{"formula": "Ag₃Al₅", "sg": "P4/mmm, No. 123", "case": "(110) surface plane, thickness t = 6.1 Å", "xc": "PBEsol", "remark": "doubtful", "work function [eV]": 4.39}
{"formula": "Sr2ScSbO6", "case": "(010) film, about 11 Å thick", "xc": "r²SCAN", "calculated band gap [eV]": 2.83}